Computed values

Compound, System, Theory, Remark, W–C interatomic distance (3 closest C neighbours) [angstrom], W–C bond-stretching force constant (3 nearest C neighbours) [eV/Å²], Separation between tungsten and its 4th closest neighboring carbon atom [angstrom], Bond-stretching force constant k between W and its 4th closest C atom [eV/Å²]
4H-carborundum, "substitutional tungsten on the silicon site, +2 charged defect on a quasi-cubic Si site of the 4H lattice", DFT-HSE06, "from a small supercell, whose images affect the defect strongly", 1.95, 20.1, 1.96, 19.0